Calculated properties

When an As$_{Po}$ center in rock-salt strontium polonide (1 in 16) is calculated with r²SCAN, the lattice parameter a is 6.823 Å, the mean dopant-site bond length (CN = 6) is 3.232 Å and the change in average atomic volume is -1.470 %.
When Sn substituting for Pb in Rb2ThPbS4 (space group P2/m) (1 in 4) is calculated with HSE06, the lattice parameter a is 7.428 Å, the b is 4.258 Å, the c is 7.997 Å, the mean dopant-site bond length (CN = 6) is 2.941 Å and the change in average atomic volume is -0.433 %.
We ran PBEsol on a (010)-oriented film of In3 Ir1 Rh2 (about 13 Å thick ({110} on the underlying cubic axes)) and found that its lattice parameter a is 4.387 Å, its b is 6.792 Å, its ⟨d$_{NN}$⟩ is 2.730 Å and its out-of-plane distance between the outermost atoms is 11.40 Å.
When Al2TaNbO8 (space group Cm) is calculated with HSE06, the lattice parameter a is 12.12 Å, the b is 3.771 Å, the c is 6.447 Å and the conventional unit cell angle β is 107.7 degrees.
We ran r²SCAN on In substituting for Cd (site 1 of 5) in Cd5STe4 (space group Cm) (1 in 15) and found that its lattice parameter a is 7.916 Å, its b is 4.569 Å, its c is 18.80 Å, its mean dopant-site bond length (CN = 4) is 2.796 Å and its change in average atomic volume is 1.267 %.
We ran r²SCAN on AgGaSe2O8 (space group C2/m) and found that its lattice parameter a is 8.145 Å, its b is 5.418 Å, its c is 7.252 Å, its volumetric mass density is 4.815 g/cm^3, its ⟨d$_{NN}$⟩ is 1.739 Å and its conventional unit cell angle β is 92.48 degrees.
When a Cu$_{Sn}$ center in chalcopyrite cadmium tin arsenide (1 in 8) is calculated with r²SCAN, the lattice parameter a is 6.098 Å, the c is 11.90 Å, the mean dopant-site bond length (CN = 4) is 2.368 Å and the change in average atomic volume is -2.592 %.
When an Ag$_{Na}$ center (site 1 of 2) in Cl6 Li1 Na2 Tl1 (space group R3, No. 146) (1 in 6) is calculated with HSE06, the lattice parameter a is 6.699 Å, the c is 20.34 Å, the mean dopant-site bond length (CN = 6) is 2.784 Å and the change in average atomic volume is -0.170 %.